First-principles data

Task: estimate the r2SCAN result for the (116) surface of Ni5Zn2Si (I4/mmm) (no spin).
Answer: surface energy 1.88 J m⁻²

Q: What does r2SCAN give for monoclinic ordered Ga0.125Al0.875N (023) (Cm)?
A: The surface energy is 2.44 J m⁻².

Q: What does r2SCAN give for the (111) surface of Fe2CoGa (F-43m)?
A: The surface energy is 2.19 J m⁻².

Q: What does r2SCAN give for rhombohedral Ba9Y2Si6O24 (0001) (R-3) (remark: may be polar)?
A: The surface energy is 0.86 J m⁻².

Q: What does r2SCAN give for beta-Zr2N2S (0001)?
A: The surface energy is 1.18 J m⁻².

Q: What does r2SCAN give for the (001) surface of YPd5P (P4/mmm)?
A: The surface energy is 1.27 J m⁻².

Task: estimate the r2SCAN result for alpha-Fe6Ga5 (31-1).
Answer: surface energy 1.74 J m⁻²

Q: What does r2SCAN give for orthorhombic YFeSi2 (010) (Cmcm)?
A: The surface energy is 1.49 J m⁻².

Q: What does r2SCAN give for monoclinic Mg4Ag2Ga5 (010) (P2/m)?
A: The surface energy is 0.80 J m⁻².

Q: What does r2SCAN+rVV10 give for orthorhombic AgHg2GaS4 (010) (Pmn21)?
A: The surface energy is 0.33 J m⁻².

Task: estimate the r2SCAN result for monoclinic BaCrTeO6 (10-1) (C2).
Answer: surface energy 0.62 J m⁻²

Task: estimate the r2SCAN+rVV10 result for monoclinic AuRhTe4 (100) (C2/m).
Answer: surface energy 0.44 J m⁻²